First-principles data

With RPBE//rev-vdW-DF2, we obtain for loss of one Cl atom from adsorbed SiH2Cl to the surface, forming SiH2* and Cl*, on Si-terminated NiSi2(111) an activation barrier relative to the adsorbed reactant of 0.77 eV.
With ωB97X-D3(BJ), we obtain for the transition state of the gas-phase reaction MoO2Br2 + SiH3OH → MoO(OSiH3)(OH)Br2 (singlet path; second reactant: a molecular model of a lone silanol, in its smallest model; surface modeled: silica) an interatomic distance R(H-O) of the cleaving bond of 1.24 Å, a Mayer bond index of the breaking H···O bond of 0.38, a d(Mo–O) of the forming bond of 2.09 Å, a Mayer bond order of the forming Mo-O bond of 0.56, a d(H–O) of the forming bond of 1.18 Å and a Mayer bond order of the forming H-O bond of 0.51.
Calculations on a Ca substitutional in cubic carbon (Fd-3m) (q = -2, without phonon-carrier scattering) with PBEsol (partly with r2SCAN force constants) + T-matrix and Boltzmann transport (remark: the same calculation in r2SCAN missed its lab check on dopants that give free carriers; rough, as it's largely extrapolated to long waves; from a small supercell, whose images affect the defect strongly) yield a lattice thermal conductivity κL (300 K, 1e21 defects/cm³) of 98.1 W m-1 K-1.
With r2SCAN ΔSCF on r2SCAN+rVV10 geometries, we obtain for an O atom (in ClMoO2; bonded to Mo, and to In of the surface; one of 2 alike) of the adsorbed product of the step O-H* + MoO2Cl2 → O-MoO2Cl* + HCl on In2O3(111) (bixbyite, hydroxylated, bridging OH: 3.4 nm⁻²) (at a coverage of 0.56/nm²) (remark: its lab check passed, but had no case like this; the product may have lower forms; less sure, as electrons probably drifted into a level that the hole pulls down) an O 1s binding energy (referenced to the vacuum level of the adsorbate-free surface, calibrated to one measured line) of 535.89 eV, a XPS chemical shift of O 1s from the substrate component of 2.02 eV and an O 1s XPS shift due to final-state effects, measured from the substrate's own peak of 0.17 eV.
Calculations on the surface reaction (CH3)3CNH2(ads) + O(ads) → CH3C(CH2)(CH3)NH2(ads) + OH(ads) on Ru(0001) with r2SCAN+rVV10//rev-vdW-DF2 (remark: not checked against measurements) yield a ΔEr (each adsorbed species calculated separately) of 0.39 eV.
With LAK on r2SCAN geometries, we obtain for an In atom (neighbours O at 2.09, 2.09, 2.12, 2.13 and 2.30 Å; nearest metal Zn at 3.06 Å; 4.6 Å from the defect) at an O vacancy (charge +1; the missing O was bonded to 2 In, 1 Ga and 1 Zn; nearest metals Zn at 1.7 Å, Ga at 1.9 Å, In at 2.3 Å, In at 2.7 Å and Zn at 3.8 Å) in reduced-density amorphous InGaZnO4 (ρ = 5.53 g cm⁻³) (remark: a learned potential made the glass; this form is never the stable one in HSE06) a site-projected s spin magnetisation (PAW sphere) of 0.002 electrons, a p contribution to the atom's net spin in its projector augmented-wave (PAW) sphere of 0.000 electrons and a d-orbital spin population in the atom's PAW sphere of 0.000 electrons.
With PW6B95-D3(BJ)//ωB97X-D3(BJ), we obtain for the gas-phase reaction MoOCl4 + cyclo[OSiH2OSiH2OSiH2] → MoO(OSiH2OSiH2OSiH2Cl)Cl3 (second reactant: a molecular model of a siloxane ring of three Si; surface modeled: silica) (remark: not checked against measurements; the new group bends back onto the metal, which a surface may not allow) a ΔHr(T = 298 K) of -47.6 kJ/mol.
With r2SCAN meta-GGA, we obtain for Al_Ru at the Σ7 (321)[-111] STGB in CsCl-type RuAl (segregant areal density 3.0 nm^-2) a d_min(Al-Al) of 2.56 Å, a nearest-neighbor Al-Ru distance (shortest) of 2.59 Å, an aluminum solute charge by Bader partitioning of 1.28 e and a normal expansion relative to the clean grain boundary of 0.06 Å.